Q: What does r2SCAN meta-GGA give for tetragonal Sc5Pd4Ag in P4/mmm?
A: The bulk modulus B is 114 GPa.

Task: estimate the r2SCAN+U result for triclinic ZnNiP2O7 in P-1.
Answer: bulk modulus B 90 GPa

Q: What does r2SCAN meta-GGA give for PrTaO4 in P21/c?
A: The bulk modulus B is 150 GPa.

Task: estimate the r2SCAN meta-GGA result for hexagonal CaNi2Pt3 in P6/mmm.
Answer: bulk modulus B 164 GPa

Task: estimate the r2SCAN meta-GGA result for hexagonal Sr3NbN3 in P6_3/m.
Answer: bulk modulus B 61 GPa

Task: estimate the r2SCAN meta-GGA result for ErMo6S8 in R-3.
Answer: bulk modulus B 98 GPa

Q: What does r2SCAN meta-GGA give for TaNb5W2 in I4/mmm?
A: The bulk modulus B is 206 GPa.

Q: What does r2SCAN meta-GGA give for ErCu4Au in F-43m?
A: The bulk modulus B is 136 GPa.

Q: What does r2SCAN meta-GGA give for SrPt4As6 in C2/c?
A: The bulk modulus B is 127 GPa.

Task: estimate the r2SCAN meta-GGA result for orthorhombic Zr2NbC3 in Pnma.
Answer: bulk modulus B 257 GPa

Q: What does r2SCAN meta-GGA give for tetragonal Sr5Ge2Si in I4/mcm?
A: The bulk modulus B is 33 GPa.

Q: What does r2SCAN+rVV10 give for monoclinic Bi3Sb2Te2 in C2/m?
A: The bulk modulus B is 39 GPa.

Q: What does r2SCAN+U give for trigonal Ba3Fe2NbO9 in P-3m1?
A: The bulk modulus B is 158 GPa.

Q: What does r2SCAN meta-GGA give for AgV2S4 in C2/m?
A: The bulk modulus B is 65 GPa.

Task: estimate the r2SCAN+U+rVV10 result for monoclinic MoOF3 in Cm.
Answer: bulk modulus B 57 GPa

Task: estimate the r2SCAN meta-GGA result for V3Al in Fm-3m.
Answer: bulk modulus B 148 GPa